First-principles data

Formula & Symmetry & Method & Result \\
\hline
ZnAl2 & Pnma & DFT-r2SCAN & mean Bader basin volume (Zn) 17.0 Å³; mean Bader basin volume (Al) 14.9 Å³ \\
Cs$_3$BrCl$_2$ & P$\bar{3}$m1, no. 164 & r²SCAN+rVV10 & mean Bader basin volume (Cs) 40.3 Å³; mean Bader basin volume (Br) 47.9 Å³; mean Bader basin volume (Cl) 39.9 Å³ \\
HgO & I4/mmm & DFT-r2SCAN & mean Bader basin volume (Hg) 17.4 Å³; mean Bader basin volume (O) 11.3 Å³ \\
MnRh2Ir5 & I4/mmm & DFT-r2SCAN & mean Bader basin volume (Mn) 8.9 Å³; mean Bader basin volume (Rh) 13.1 Å³; mean Bader basin volume (Ir) 15.3 Å³ \\
Ca$_2$NiRh$_4$Sb$_3$ & P$\bar{4}$m2, no. 115 & DFT-r2SCAN & mean Bader basin volume (Ca) 13.9 Å³; mean Bader basin volume (Ni) 14.9 Å³; mean Bader basin volume (Rh) 21.7 Å³; mean Bader basin volume (Sb) 23.0 Å³ \\
ScMoO$_4$F & C2/m, no. 12 & DFT-r2SCAN & mean Bader basin volume (Sc) 8.4 Å³; mean Bader basin volume (Mo) 11.4 Å³; mean Bader basin volume (O) 18.4 Å³; mean Bader basin volume (F) 16.6 Å³ \\
Ag$_2$CuBr$_2$Cl & Cmc2$_1$, no. 36 & r²SCAN+rVV10 & mean Bader basin volume (Ag) 20.5 Å³; mean Bader basin volume (Cu) 13.7 Å³; mean Bader basin volume (Br) 28.4 Å³; mean Bader basin volume (Cl) 24.4 Å³ \\
La$_2$AgZn$_3$Sn$_4$ & P$\bar{4}$m2, no. 115 & DFT-r2SCAN & mean Bader basin volume (La) 25.1 Å³; mean Bader basin volume (Ag) 22.5 Å³; mean Bader basin volume (Zn) 18.0 Å³; mean Bader basin volume (Sn) 27.9 Å³ \\
K$_5$PdAuO$_2$ & P4/mmm, no. 123 & r²SCAN+rVV10 & mean Bader basin volume (K) 23.2 Å³; mean Bader basin volume (Pd) 39.5 Å³; mean Bader basin volume (Au) 54.2 Å³; mean Bader basin volume (O) 17.2 Å³ \\
Hf$_3$NiCu$_2$Al$_3$ & P$\bar{6}$2m, no. 189 & DFT-r2SCAN & mean Bader basin volume (Hf) 14.8 Å³; mean Bader basin volume (Ni) 24.2 Å³; mean Bader basin volume (Cu) 21.9 Å³; mean Bader basin volume (Al) 10.0 Å³ \\
CsPdH & Cmcm, no. 63 & r²SCAN+rVV10 & mean Bader basin volume (Cs) 38.8 Å³; mean Bader basin volume (Pd) 29.2 Å³; mean Bader basin volume (H) 8.3 Å³ \\
CuZn(SeO$_3$)$_2$ & P2$_1$/c, no. 14 & r²SCAN+U & mean Bader basin volume (Cu) 9.6 Å³; mean Bader basin volume (Zn) 9.5 Å³; mean Bader basin volume (Se) 12.3 Å³; mean Bader basin volume (O) 12.1 Å³ \\
Y$_4$MgZn$_3$ & Pmmm, no. 47 & DFT-r2SCAN & mean Bader basin volume (Y) 19.0 Å³; mean Bader basin volume (Mg) 21.9 Å³; mean Bader basin volume (Zn) 30.8 Å³ \\
PbCuAs$_2$O$_7$ & P2$_1$/c, no. 14 & r²SCAN+U & mean Bader basin volume (Pb) 21.4 Å³; mean Bader basin volume (Cu) 10.5 Å³; mean Bader basin volume (As) 7.6 Å³; mean Bader basin volume (O) 15.1 Å³ \\
Sn2MoF8 & P-1 & r²SCAN+U+rVV10 & mean Bader basin volume (Sn) 21.2 Å³; mean Bader basin volume (Mo) 10.5 Å³; mean Bader basin volume (F) 14.2 Å³ \\
LiPF$_6$ & R$\bar{3}$, no. 148 & DFT-r2SCAN & mean Bader basin volume (Li) 3.0 Å³; mean Bader basin volume (P) 2.1 Å³; mean Bader basin volume (F) 13.4 Å³ \\